Calculated properties

r²SCAN gives Th3As4 in I-43d a formation enthalpy of -1.55 eV atom⁻¹.
HSE06+D3 gives CsNaMg(CO3)2 in R-3 a formation enthalpy of -1.98 eV atom⁻¹.
r²SCAN predicts that BaPd2Ga2 in P2_1/c has a formation enthalpy of -0.74 eV atom⁻¹.
r2SCAN+rVV10 predicts that PdTe3 in R-3m has a formation enthalpy of -0.20 eV atom⁻¹.